{"compound": "bare W(110) versus amorphous Si3N4 with 4.3 NH2 and 4.3 NH per nm²", "system": "initial uptake of bis(cyclopentadienyl)dihydridomolybdenum after the inhibitor aniline (100 Pa; a full layer wherever it stays), precursor at 10 Pa", "method": "transition-state theory on r2SCAN+rVV10 (no better than guessing on published processes)", "remark": "this method missed its lab check on sticking probabilities; first steps on ideal surfaces, not a film's selectivity; one patch of a glass that a learned potential made; the limits are for a further step that takes 1 s or no time; the slab has a lower form; this approach missed its lab check on selectivity; uptake on W(110) may be too high", "lower limit of log_10[R_uptake(W(110))/R_uptake(Si3N4)] at 350 °C": 14.5, "log10(uptake rate on W(110) / uptake rate on Si3N4) at 350 °C, upper limit": 16.6}
{"compound": "β-silicon nitride", "space_group": "P63/m, no. 176", "system": "H_i–C_Si center, total spin moment of 1 μB in the 0 charge state and 0 μB in the -1 charge state, with a metastable structure in the -1 charge state", "method": "HSE06 hybrid DFT", "remark": "one charge is never the lowest (negative U); it has rearranged away from the named sites; such barriers missed their lab check, and real ones can be far lower", "E_b (Marcus), hole capture, q = -1 [eV]": 1.46}
{"compound": "hydroxylated m-ZrO2(-111) surface (4.5 bridging OH/nm²)", "system": "H2 adsorbed on a full inhibitor layer of butanal (bound by butanal + H* → C4H9O*; 3.0 per nm²), surface cell area 1.33 nm²", "method": "ωB97M-V//r2SCAN+rVV10", "remark": "r2SCAN+rVV10 missed its lab check on layers' densities and losses; the reference surface relaxed to a lower form", "E_ads of the molecule (negative = bound) [eV]": -0.13}
{"compound": "amorphous mixed oxide of indium, gallium and zinc in the atomic proportions 2:1:1", "system": "Zn atom (bonded to 5 O; to 4 O without the defect; 2.77 Å from the defect) at interstitial H (charge +1; as a hydroxyl; nearest metals Ga at 2.5 Å, In at 2.6 Å, In at 2.6 Å, Zn at 2.8 Å and In at 2.9 Å)", "method": "r2SCAN meta-GGA", "remark": "not checked against measurements; a learned potential made the glass; without the cell's charged background, about 0.2 eV higher per unit of positive charge; with the core hole its sign may differ", "initial-state Zn 1s binding energy relative to the average for zinc in the defect-free film [eV]": 0.01, "change in the atom's initial-state Zn 1s binding energy on introducing the defect [eV]": -0.18}
{"compound": "gaseous SO(OH)", "system": "name: hydroxooxosulfur", "method": "B2GP-PLYP-D3(BJ)//ωB97X-D3(BJ)", "remark": "not checked against measurements", "vertical IE [eV]": 9.09, "first adiabatic ionization energy [eV]": 8.78, "VEA [eV]": 0.49, "adiabatic EA [eV]": 0.98, "vertical detachment energy of the anion [eV]": 1.26}
{"compound": "hexagonal tantalum nitride (TaN)", "space_group": "P-6m2, no. 187", "system": "WC-type crystal, [2-1-10] compressive loading, cell otherwise free to relax", "method": "r2SCAN meta-GGA", "true stress in compression at 0.8% strain [GPa]": 4.88, "true stress in compression at 2% strain [GPa]": 12.9, "true stress in compression at 4% strain [GPa]": 28.2, "true stress in compression at 6% strain [GPa]": 45.7, "true stress in compression at 8% strain [GPa]": 65.1, "true stress in compression at 10% strain [GPa]": 87.3}
{"compound": "non-crystalline Ga-Zn oxide of metal composition Ga:Zn = 5:1", "system": "Ga atom (bonded to 5 O at 1.89 to 2.00 Å), defect-free quenched configuration #1", "method": "r2SCAN meta-GGA", "remark": "such values missed their lab check; a learned potential made the glass", "nuclear quadrupole coupling constant C_Q of ⁷¹Ga [MHz]": 24.6, "EFG tensor asymmetry": 0.48}
{"compound": "surface-fluorinated α-Al2O3(0001), 10.2 F nm⁻²", "system": "reaction Al(C2H5)2* + F* + Zn(C2H5)2(g) → Al(C2H5)3* + ZnF(C2H5)(g) at a top Al atom (originally bonded to 3 F and 3 O), restructured surface, 1.37 nm² supercell", "method": "HSE06-D3(BJ)//r2SCAN+rVV10", "remark": "not checked against measurements; a state may be metastable; the starting site has a lower form; the surface has many rebuilt forms, and lower ones may exist", "ΔE of ligand uptake [eV]": 1.07}
{"compound": "Mn substitutional at the W site of freestanding single-layer 2H-WSe2", "method": "dielectric-dependent range-separated hybrid r2SCAN", "remark": "such values missed their lab check", "trap level E_t − E_v (-1/-2) [eV]": 2.60, "trap depth E_c − E_t (-1/-2) [eV]": -0.02, "Fermi-level position of the -1/-2 charge-state transition, with the vacuum level as zero [eV]": -3.17}
{"compound": "low-density a-InGaZnO4 model with ρ = 5.24 g·cm⁻³", "system": "In atom (bonded to 6 O; 3.48 Å from the defect) at an O vacancy holding one H (charge +1; as H on metal; the missing O was bonded to 2 In and 1 Ga; nearest metals In at 2.0 Å, Ga at 2.0 Å, In at 2.1 Å, Ga at 3.0 Å and In at 3.5 Å)", "method": "r2SCAN meta-GGA", "remark": "such values missed their lab check, which had only other elements; a learned potential made the glass", "¹¹⁵In NMR quadrupolar coupling parameter C_Q [MHz]": 158, "EFG tensor asymmetry": 0.20}
{"compound": "decomposition of surface-bound C2H5 to surface-bound CH3 and CH2 on silicon-terminated TaSi2(10-12)", "method": "RPBE//rev-vdW-DF2", "remark": "not checked against measurements; the surface itself rearranges", "reaction energy with each species adsorbed separately [eV]": 0.15}
{"compound": "CH2C* → CHC* + H* on Ir(111)", "method": "harmonic transition-state theory on r2SCAN+rVV10//rev-vdW-DF2", "remark": "the same calculation in rev-vdW-DF2 missed its lab check on barriers", "log10 k_fwd (s⁻¹) at 200 °C": -0.4, "log10 k_fwd (s⁻¹) at 300 °C": 2.0, "log10 k_fwd (s⁻¹) at 400 °C": 3.8, "log10(k_rev/s⁻¹) at 300 °C, per site at unit coverages": 5.4}